When As-site N impurity at the Lomer edge dislocation with Ga core in GaAs (gallium arsenide) (F4̄3m) (Burgers vector 1/2⟨110⟩, line along ⟨110⟩, glide plane (001), core structure: 5/7 ring, one defect per 16.0 Å of line) is calculated with r2SCAN (remark: the crystal between the cell's cores is strongly sheared), the distance between N and its closest neighboring atom at the core, charge 0 is 1.99 angstrom, the q_Löwdin(N) at the dislocation core, defect charge q = 0 is -0.73 e, the distance of the lowest-energy site from the dislocation core centre, charge state 0 is 5.8 angstrom and the excess Voronoi cell volume in the defect-free core at its preferred segregation site (charge state 0) is -7.2 %. We ran rev-vdW-DF2 on SiHI₂ on NiSi(111) with mixed Ni/Si termination and a Me-amd precoverage of 1.9 per nm² (1.54 nm² cell, Me-amd: N,N'-dimethylacetamidinate) (remark: this method missed its lab check on clean surfaces; the layer rearranges into a higher form than its reference, and a lower one may exist; an adsorbed state may be short-lived; the search may have missed a lower arrangement of the layer; the clean surface's cell may differ in width) and found that its change in adsorbate binding energy from the clean surface (positive = weakened, negative = strengthened) is 0.09 eV. When the removal of one surface atom as IrH(g) on initially bare Ir(111), after adsorbing 15.7 H per nm² (0.76 nm² cell) is calculated with RPBE//r2SCAN+rVV10 (remark: not checked against measurements; an upper bound), the lowest-energy removal cost among the sites examined, any ligands taken off the surface is 6.84 eV. When In on Ru's site in RuAl (Pm-3m) (rich limits set by the pure elements or spontaneous vacancies, ignoring other compounds) is calculated with optB86b-vdW on r2SCAN geometries (remark: not checked against measurements), the In impurity formation energy in the Ru-rich limit, referenced to bulk In is 1.14 eV and the In impurity formation energy in the Al-rich limit, referenced to bulk In is -0.12 eV. We ran r2SCAN on cleavage along the (100) plane of IrO₂ (iridium oxide) (P4₂/mnm) (rutile-type structure, cut between atomic planes 0.53 Å apart, with O outermost on both sides) (remark: r2SCAN probably overstates the clean faces' magnetism) and found that its normal traction Tn at rigid opening δ = 0.15 Å is 25.5 GPa, its normal traction Tn at rigid opening δ = 0.3 Å is 38.5 GPa, its normal traction Tn at rigid opening δ = 0.45 Å is 42.9 GPa, its normal traction Tn at rigid opening δ = 0.6 Å is 41.8 GPa, its normal traction Tn at rigid opening δ = 0.8 Å is 35.8 GPa and its normal traction Tn at rigid opening δ = 1.05 Å is 26.3 GPa. We ran PBEsol on anatase-structured TiO₂–SiO₂ ordered as a (001) superlattice (2 and 1 cation planes in turn, stress-free, space group C2/c) (remark: not checked against measurements) and found that its lowest Γ-point optical phonon frequency (36-atom cell, no LO-TO splitting) is 85 cm⁻¹ and its highest long-wavelength optical phonon frequency (36-atom cell, no longitudinal-transverse splitting) is 876 cm⁻¹. We ran HSE06+D3(BJ)//r2SCAN+rVV10 on Ni_4 on unpassivated Si(100) p(2×2) (buckled-dimer reconstruction) (unreacted with the surface) (remark: the same calculation in r2SCAN+rVV10 missed its lab check; an atom lies within the surface; may include a change of the surface itself; the lowest form lies wholly beneath the top layer; rests on an intact structure that is metastable against reacting with the surface; the flat form may be barely stable, or a saddle; the flat form isn't level) and found that its relative energy of the upright or heaped isomer with respect to the flat-lying isomer is 1.65 eV. We ran r2SCAN+rVV10 on the antipolar Pbca phase of Hf₀.₅Zr₀.₅O₂ with Zn and W substituted on 3.12% and 3.12% of the cation sites, respectively (stress-free, one quasi-random Hf15Zr15ZnWO64 cell) (remark: not checked against measurements) and found that its shortest lattice parameter of the pseudocubic cell is 5.004 angstrom, its intermediate pseudocubic lattice constant is 5.061 angstrom and its longest pseudocubic lattice parameter is 5.228 angstrom. When initially unpassivated silver (111) surface with oxygen adsorbed to an areal density of 6.9 atoms/nm² (0.86 nm² cell) is calculated with r2SCAN+rVV10 (remark: a rebuilt layer, which a real surface needn't reach; from a provisional projection), the initial (pre-modification) average ICOHP of the surviving Ag–Ag back bonds of a lifted surface Ag that gains 2 O from the added atoms is -0.67 eV and the modified-surface mean ICOHP for the intact backbonds to Ag at a lifted surface Ag atom that binds 2 of the introduced O atoms is -0.37 eV. We ran PBEsol on a single W atom adsorbed on the Pt(111) surface at 1/4 ML I coverage (remark: it has partly or wholly broken a bond of the surface; the added element's arrangement is assumed) and found that its d_min(adatom–Pt) at the saddle point of the lowest-energy hopping path is 2.35 angstrom, its adatom height at the transition state of the easiest hop, relative to the clean surface's outermost atom is -0.48 angstrom, its Bader charge at the transition state of the lowest-barrier hop is 1.25 e and its magnitude of the adatom's Hirshfeld spin moment at the transition state of the lowest-barrier hop is 0.00 μ_B. We ran r2SCAN on vacancy-mediated migration of Nb in Ti₅Si₃ (titanium silicide) (P6₃/mcm) (on Ti's site, paired with a vacancy of Ti) (remark: not checked against measurements; activation energies built on it missed their lab check) and found that its activation energy for migration in the [001] direction is 3.18 eV, its Em (3D), upper bound is 3.78 eV and its energy of the highest solute–vacancy exchange transition state above the lowest-energy solute–vacancy pair is 2.05 eV. We ran r2SCAN+rVV10 on the reaction Si2H6(g) → SiH3* + SiH3* (dissociative adsorption; SiH3 goes to the In atom and SiH3 to the P atom) at two top atoms that face each other across a trough (bare In and bare P) on clean (110)-oriented InP surface (1.47 nm² cell) (remark: this method missed its lab check on barriers) and found that its reaction barrier with respect to the adsorbed initial state is 0.87 eV, its ETS relative to the separated reactants is 0.23 eV, its reverse barrier is 0.87 eV and its overall Ea (max. rise from any state to a later state) is 0.87 eV. When a Ga atom (bonded to 4 O; 3.66 Å from the defect) at an O vacancy (charge +2; the missing O was bonded to 2 Ga and 1 Zn; nearest metals Ga at 1.9 Å, Zn at 2.6 Å, Ga at 2.6 Å, Ga at 3.3 Å and Zn at 3.4 Å) in amorphous In-Ga-Zn oxide (In:Ga:Zn = 1:3:2) is calculated with r2SCAN (remark: such values missed their lab check; a learned potential made the glass), the C_Q (e²qQ/h) of ⁷¹Ga is -23.1 MHz and the quadrupole asymmetry parameter η is 0.52. We ran HISS on a Si vacancy near the interface of SiO2 on Si(001) (model 3) (2.1 Å into the Si from interface 1, at a site bonded to 4 Si, Fermi level at the VBM of Si, against Si) (remark: one site in one model; the defect moves or rebonds away from this site; includes a wider rearrangement of the stack; its rebonding leaves an atom further out short of a bond; not checked against measurements) and found that its formation energy (q = +2) is 1.53 eV, its formation energy (q = +1) is 1.51 eV, its formation energy (q = 0) is 2.28 eV and its formation energy (q = -1) is 3.17 eV. When Ru(101̄1) with one Ru atom 4.4 Å below the surface replaced by Co is calculated with rev-vdW-DF2 (remark: this method missed its lab check on pure metals; a lower magnetic state may have been missed), the substitutional formation energy referenced to ferromagnetic solid Co and to solid Ru is 0.37 eV. We ran PBEsol on F diffusion along the Σ3 (111)[1-10] symmetric tilt grain boundary in fcc Al (remark: the same calculation in r2SCAN missed its lab check) and found that its Q along [11̄0] (formation + migration) is 0.59 eV, its Q along [112̄] (formation + migration) is 0.59 eV, its activation energy difference relative to bulk diffusion, along the easiest direction is -0.04 eV and its activation energy of the triple product sδD_gb minus that of bulk diffusion (easiest direction) is -0.10 eV. We ran HSE06 on the Ti_Hf–Mg_Hf complex in o-HfO₂ (Pca2₁) (charge -1, spin 1/2, about C1 symmetry, nucleus: O with 3 Hf at 2.03 to 2.22 Å, 2.58 Å from the atom with the most spin) (remark: this charge is never the stable one; the electron may be partly the host's own) and found that its oxygen-17 hyperfine interaction tensor eigenvalue closest to zero is -1.13 MHz, its intermediate-magnitude principal value of the ¹⁷O hyperfine tensor is -1.36 MHz, its ¹⁷O A-tensor eigenvalue of largest magnitude is -38.2 MHz and its core-polarisation term of the isotropic ¹⁷O HFCC is 10.3 MHz. When the Mg_B–C_N complex in h-BN (at the measured lattice, charge 0, atom: Mg with 3 N at 1.94 to 2.14 Å and 1 C at 2.11 Å, part of the defect) is calculated with r2SCAN ΔSCF (remark: such values missed their lab check, which had only other elements; the frozen core may make Mg's shifts 10 to 20% too large), the Mg 2p core-level shift with respect to Mg_B in the -1 charge state is 2.33 eV, the Mg 2p BE shift due to initial-state effects, relative to the Mg-on-B defect at q = -1 is 2.51 eV and the final-state relaxation contribution to the Mg 2p BE shift (reference: Mg on the B sublattice at charge -1) is -0.18 eV. We ran LAK on r2SCAN+rVV10 geometries on HfS2 (P-3m1) with Ta on 4.17% of the Hf sites (6.2×10²⁰ cm⁻³) (bulk layered crystal, periodic array of neutral dopants, at the undoped r2SCAN+rVV10 lattice, site symmetry -3m, no spin-orbit coupling) (remark: not checked against measurements; another form is close in energy, and other methods may prefer it) and found that its mean position of the majority-spin Ta d resonance in the conduction band with respect to the valence band top is 1.75 eV, its onset of the majority-spin Ta d-derived states in the conduction band above the VBM is 1.65 eV, its top of the majority-spin Ta d level in the conduction band above the valence band edge is 1.81 eV, its filling fraction of the majority-spin Ta d state in the conduction band is 0.0 % and its share on Ta of the majority-spin Ta d level in the conduction band is 35 %. We ran RPBE on rescaled r2SCAN geometries on the Oᵢ defect in CoSi₂ (cobalt silicide) (Fm3̄m) (another low site, O next to 2 Si, host Co displaced off the lattice sites, 1.08 Å from the nearest ideal Co site) (remark: not checked against measurements) and found that its energy above the r2SCAN most stable configuration, 2-fold Si-coordinated O with host Co shifted from its lattice positions, ZPE not included is 0.07 eV. When O on N's site with added H near the interface of Al2O3 on GaN(0001) (4.1 Å into the GaN from interface 1, the Ga face, (0001), of GaN against Al2O3) is calculated with HSE06 (remark: one site in one model; a metastable level; the passivant doesn't stay bonded at the defect; this method missed its lab check), the trap energy ET − EV for the +1/0 transition, with respect to the GaN valence band is 1.11 eV. We ran r2SCAN on an In atom (bonded to 4 O; to 5 O without the defect; 2.36 Å from the defect) at an O vacancy holding one H (charge +1; as H on metal; the missing O was bonded to 3 In and 1 Ga; nearest metals Ga at 1.7 Å, In at 2.4 Å, In at 2.4 Å, In at 2.8 Å and Zn at 3.5 Å) in non-crystalline In–Ga–Zn oxide with [In]:[Ga]:[Zn] = 5:1:6 (remark: not checked against measurements; a learned potential made the glass; without the cell's charged background, about 0.2 eV higher per unit of positive charge; with the core hole its sign may differ) and found that its initial-state indium 1s core-electron binding energy minus its mean value in the film without defects is 0.01 eV and its initial-state In 1s core-level binding energy shift relative to the same atom in the defect-free structure is 0.52 eV. When the Nb_Zr–N_O complex in m-ZrO₂ (charge +1, spin 1/2, on the O site with 3 Zr at a mean 2.09 Å, about C1 symmetry, nucleus: O with 3 Zr at 2.03 to 2.18 Å, 2.81 Å from the atom with the most spin) is calculated with HSE06 (remark: this charge is never the stable one), the atomic p spin population ρp (PAW sphere) is 0.024 electrons. We ran a collision-limit estimate on CCSD(T)//PBE0-D3(BJ) on the gas-phase reaction MgCp(SiH3) → MgCp + SiH3 (remark: not checked against measurements) and found that its upper bound on log10(k∞/s⁻¹) at 200 °C is -10.8, its upper bound on log10(k∞/s⁻¹) at 300 °C is -5.8 and its upper bound on log10(k∞/s⁻¹) at 400 °C is -2.3. We ran HSE06-D3(BJ)//r2SCAN+rVV10 on the ligand transfer F* + SiHCl(CH3)2 → Cl* + SiHF(CH3)2, which hands Cl to a top Al atom (originally bonded to 5 F) on α-AlF₃(112̄0) surface (1.39 nm² cell) (remark: not checked against measurements; the ligand ends on another atom) and found that its ΔE from the most strongly bound state found to the isolated products is 1.36 eV. We ran HSE06 on interstitial Cl in amorphous In-Zn oxide (In:Zn = 1:2) (mean over sites, Fermi level at the conduction band minimum, against ½Cl2) (remark: a learned potential made the glass; not checked against measurements) and found that its defect formation energy, q = -1 is -0.62 eV. When F on S's site in free-standing monolayer GeS (puckered) is calculated with HSE06 (remark: such values missed their lab check), the ε(+/0) − Ev is 1.09 eV, the donor ionization energy (+/0) is 1.37 eV and the ε(+1/0) vs. vacuum is -4.51 eV. We ran optB88-vdW//rev-vdW-DF2 on CH₂CCHCCH adsorbed on (110)-oriented, Al/Ir-terminated IrAl after predeposition of 11.7 Al atoms per nm² (1.02 nm² cell) (remark: the same calculation in rev-vdW-DF2 missed its lab check on clean surfaces; the surface itself rearranges; an adsorbed state may be short-lived) and found that its adsorbate binding energy (negative = attractive) is -4.02 eV and its change in adsorbate binding energy from the clean surface (positive = weakened, negative = strengthened) is -0.63 eV. We ran PBEsol on the band of the C-H stretch of CH bonded to two C and Rh (the higher in wavenumber of 2 such; 4 modes per cell) at the reacting site before the step C5H5* + H* → CpH (earlier: CpH dissociates at a bond to H) on bare rhodium (111) substrate (1.0 nm² cell) and found that its mean bond length ⟨r⟩ of the stretching bonds is 1.095 angstrom. We ran PBEsol ΔSCF on r2SCAN+rVV10 geometries on a surface In atom (bonded to 4 O, and to Cl of the adsorbate; 0.8 Å below the adsorbate-free surface's top heavy atom) beside reacted TiCl4 (split into Cl3Ti (on In and O) and Cl (on In)) on (111)-oriented bixbyite In₂O₃ with a bare surface (coverage 0.56 per nm²) (remark: its lab check passed, but had no case like this; other products may be lower) and found that its In 3d5/2 BE shift from the substrate signal is 0.25 eV. When the reaction AlMe3 → AlMe2* + Me* (dissociative adsorption) on bare Ge(100), with buckled dimers (p(2×2)) (1.28 nm² cell) is calculated with RPBE//r2SCAN+rVV10 (remark: not checked against measurements; a more strongly bound state lies off this path), the adsorption energy before reaction, E(adsorbed) − E(separated) is 0.25 eV. When Mo₅Si₃ (molybdenum silicide) (I4/mcm) (W5Si3-type structure, in shear on (010) along [001], other stresses relaxed) is calculated with r2SCAN, the τ_true at shear strain γ = 1.4% is 1.61 GPa, the τ_true at shear strain γ = 3.5% is 3.99 GPa, the τ_true at shear strain γ = 7% is 7.78 GPa, the τ_true at shear strain γ = 10.5% is 11.2 GPa, the τ_true at shear strain γ = 14% is 14.0 GPa and the τ_true at shear strain γ = 17.5% is 16.0 GPa.